[DFT-PBEsol] TiHfSi (P4/nmm, tetragonal), (0 0 1) slab, 14.5-Å-thick slab: average DOS within approximately ±0.2 eV of the Fermi level = 0.722 states/eV per atom
[DFT-HSE06] InMg2SrGe (I4mm, tetragonal): average DOS within approximately ±0.2 eV of the Fermi level = 0.220 states/eV per atom
[DFT-HSE06] Ga5Sc4Ca (P4/mmm, tetragonal), (1 1 0) slab, 7.1-Å-thick slab (remark: doubtful): average DOS within approximately ±0.2 eV of the Fermi level = 0.588 states/eV per atom
[TM] ZrNiAl-type SnPdLa, (10-10) slab, 6.6-Å-thick slab (remark: doubtful): average DOS within approximately ±0.2 eV of the Fermi level = 0.793 states/eV per atom
[EV93] SnAg5 (Cmmm, orthorhombic), (1 0 0) slab, 4.2-Å-thick slab: average DOS within approximately ±0.2 eV of the Fermi level = 0.376 states/eV per atom
[DFT-r2SCAN] MoTa3 (C2/m, monoclinic), (1 0 0) slab, 9.2-Å-thick slab: average DOS within approximately ±0.2 eV of the Fermi level = 0.881 states/eV per atom
[DFT-HSE06] ZnRu2W (P4/mmm, tetragonal), (1 1 0) slab, 6.5-Å-thick slab: average DOS within approximately ±0.2 eV of the Fermi level = 0.644 states/eV per atom
[DFT-r2SCAN] InCu8 (I4/mmm, tetragonal): average DOS within approximately ±0.2 eV of the Fermi level = 0.304 states/eV per atom
[DFT-PBEsol] Sn3Mn2O8 (C2/m, monoclinic), (1 1 0) slab, 10.5-Å-thick slab: average DOS within approximately ±0.2 eV of the Fermi level = 0.129 states/eV per atom, spin polarization near the Fermi level = 77.11 %, largest atomic spin magnetic moment = 4.137 μB
[optB88-vdW] Pd2YSb (P63/mmc, hexagonal): average DOS within approximately ±0.2 eV of the Fermi level = 0.599 states/eV per atom
[DFT-r2SCAN] ZnMg4Ca2, (0001) thin film, ca. 15 Å thick, in the ordered crystal's own setting, outermost Mg sites occupied by Ag (remark: doubtful): average DOS within approximately ±0.2 eV of the Fermi level = 0.591 states/eV per atom
[DFT-PBEsol] CuPdZrMg (F-43m, cubic), (1 1 0) slab, 13.6-Å-thick slab: average DOS within approximately ±0.2 eV of the Fermi level = 0.769 states/eV per atom